amorphous InGaZnO4 of low density (5.53 g/cm³), In atom (neighbours O at 2.05, 2.07, 2.13, 2.13 and 2.17 Å; nearest metal Ga at 2.94 Å; 2.67 Å from the defect) at interstitial H (charge +1; as a hydroxyl; nearest metals In at 2.6 Å, In at 2.7 Å, Zn at 2.8 Å, Zn at 3.0 Å and In at 3.1 Å) / LAK on r2SCAN geometries (remark: such values missed their lab check, which had only other elements; a learned potential made the glass) / ¹¹⁵In quadrupolar coupling constant C_Q 218 MHz / asymmetry parameter of the nuclear quadrupole interaction 0.30
amorphous-phase In2O3, In atom (bonded to 6 O at 2.08 to 2.28 Å), defect-free, quenched sample 2 / HSE06 on r2SCAN geometries (remark: such values missed their lab check, which had only other elements; a learned potential made the glass) / ¹¹⁵In quadrupolar coupling constant C_Q 201 MHz